Task: estimate the optB88-vdW//rev-vdW-DF2 result for the surface reaction Mo(HBr)(NH)Br2(ads) → Mo(NH)Br2(ads) + HBr(ads) on Mo/N-terminated β-Mo2N(001) (remark: the same calculation in rev-vdW-DF2 missed its lab check; the saddle has no imaginary mode on a rigid slab).
Answer: activation energy from the adsorbed reactant 0.20 eV

Task: estimate the r²SCAN+rVV10//rev-vdW-DF2 result for the decomposition of surface-bound CH2 to surface-bound CH and hydrogen adatom on Ru(10-11) (remark: not checked against measurements).
Answer: ΔE_rxn (species adsorbed separately) -1.02 eV

Task: estimate the harmonic transition-state theory on optB88-vdW//rev-vdW-DF2 result for the reaction Si2H6* + Cl* → SiH3SiH2* + HCl* on Rh(111) precovered with 4.0 Cl per nm² (1.01 nm² cell) (remark: the same calculation in rev-vdW-DF2 missed its lab check on clean surfaces' barriers; an adsorbed state may be short-lived; a bond is so stretched that an adsorbate may be little more than its pieces; the path may rise further; only an estimate, as no saddle converged; further bonds break past the saddle).
Answer: common logarithm of the rate constant of the back reaction in s⁻¹ per site, at 300 °C and unit coverages -2.7

Task: estimate the r²SCAN-D4/SMD//B3LYP-D4 with 12 explicit outer waters result for the aqueous speciation reaction [Ta(HPO4)(OH)3(H2O)2] + H3PO4 = [Ta(H2PO4)2(OH)3(H2O)] + H2O (ligand, in any protonation state: phosphate) (remark: not checked against measurements, and ωB97M-V/SMD's mean absolute error on binding constants is 1.8 log units).
Answer: base-10 logarithm of the equilibrium constant at 25 °C -3.2

Task: estimate the r²SCAN+rVV10 result for a freestanding Hf0.5Zr0.5O2 membrane with (100) faces and 8 cation layers, derived from the polar oIII polymorph (Pca2_1) ([001] polar axis, layer-by-layer Hf/Zr ordering, in-plane lattice vectors relaxed, as-cut reference areas, adsorbate-free, faces assigned by as-cut polarity) (remark: not checked against measurements; the film left that phase as it relaxed, and what it became depends on the search).
Answer: slab energy in excess of the bulk crystal divided by the total area of both surfaces 1.528 J/m^2, relative energy ΔE referenced to monoclinic P21/c bulk 342.7 meV per cation and vacuum level on the side the polarization points toward minus that on the opposite side 0.00 eV

Task: estimate the ωB97M-V/SMD//B3LYP-D4 with no outer waters result for the displacement of H2O from [Ru(H2O)6]³⁺ by CH4N2S to form [Ru(CH4N2S)(H2O)5]³⁺ in aqueous solution (ligand, in any protonation state: thiourea) (remark: this method missed its lab check; the method's mean absolute error on like measurements is 8.1 log units).
Answer: log stability constant (log₁₀ K) at 25 °C 8.9 and standard reaction free energy ΔG° at 25 °C -50.9 kJ/mol

Task: estimate the HSE06 on r²SCAN geometries result for an O atom (bonded to 3 Ga; 3.14 Å from the defect) at an O vacancy (charge +2; the missing O was bonded to 1 In and 2 Ga; nearest metals Ga at 2.6 Å, In at 2.7 Å, Ga at 3.1 Å, Ga at 3.3 Å and Zn at 3.4 Å) in non-crystalline In–Ga–Zn oxide with [In]:[Ga]:[Zn] = 1:4:1 (remark: such values missed their lab check; a learned potential made the glass; includes a lasting rearrangement of the glass).
Answer: NQCC C_Q for ¹⁷O 6.80 MHz

Task: estimate the r2SCAN result for cubic titanium nitride [Fm-3m] (constant hydrostatic P = 8 GPa, tension ∥ [100], other σij relaxed, σ and ε referenced to the state under P alone) (remark: past the first instability in r2SCAN).
Answer: lowest phonon frequency at 10% tensile strain (small-supercell wavevectors, translational modes excluded, negative if imaginary) -1.86 THz and lowest phonon frequency at 12.5% tensile strain (small-supercell wavevectors, translational modes excluded, negative if imaginary) -6.44 THz

Task: estimate the HSE06 ΔSCF on r²SCAN geometries result for the O atom (of those within 4 Å) whose 1s level changes most at an O vacancy holding one H (charge -1; with two electrons trapped on metals) in indium gallium oxide (amorphous, 1 In per 5 Ga) (remark: not checked against measurements; a learned potential made the glass; some sites include a lasting rearrangement of the glass; most sites are probably less stable than at charge +1).
Answer: O 1s binding energy shift scatter (1σ, 6 sites) 0.48 eV

Q: What does ωB97M-V//ωB97X-D3(BJ) give for the gas-phase dissociation CHFBr2 → CHBr2 + F (remark: not checked against measurements)?
A: The 0 K bond dissociation energy is 4.63 eV.

Task: estimate the HSE06 result for N on Si's site in beta-Si3N4 [P63/m] (net spin 1 μB at charge +2 and 0 μB at charge +1) (remark: a lower electronic state was found; one vibration describes it poorly; from an extrapolated curve; such barriers missed their lab check, and real ones can be far lower).
Answer: nonradiative hole capture barrier in the Marcus approximation, charge state +1 before capture 0.27 eV

Task: estimate the RPBE result for Ni vacancy in Al3Ni [Pnma] (remark: the same calculation in r2SCAN missed its lab check on diffusion in compounds).
Answer: migration barrier along b 2.06 eV and total diffusion barrier along the b axis including defect formation, at stoichiometry and 300 °C 3.04 eV